DFT results

Calculations on Sc8PTe3Se3 in R-3m, no. 166 with r2SCAN meta-GGA yield a permittivity at 633 nm (ε1) of -2.2 and a permittivity at 633 nm (ε2) of 8.7.